First-principles data

DFT-LDA run on Ga2TeS2 (P1) (remark: doubtful: it includes the strain energy of another functional's geometry) finished: enthalpy of formation = -0.53 eV atom⁻¹
r²SCAN run on hexagonal Pd₂Si finished: DOS near E_F (about ±0.2 eV) = 0.189 states/eV per atom